formula, case, method, remark, kinetic energy of the projectile (at 1.2 fs) [eV], kinetic energy of the projectile (at 7.1 fs) [eV], kinetic energy of the projectile (at 13 fs) [eV], kinetic energy of the projectile (at 19 fs) [eV], kinetic energy of the projectile (at 22.3 fs) [eV], kinetic energy of the projectile (at 26.4 fs) [eV]
H-covered Si(111) with one H adsorbed on each first-layer Si atom, "one impact of a neutral 25 eV Ar atom, incidence normal to the surface, impact site 0.1 Å from the uppermost Si atom, passing 0.10 Å from H sitting 1.5 Å above the top and 0.10 Å from Si sitting at the top, target at 0 K, depths relative to the host's topmost atom, positive down", r²SCAN molecular dynamics, "one trajectory, not a mean", 25.00, 24.88, 23.95, 19.79, 15.29, 11.39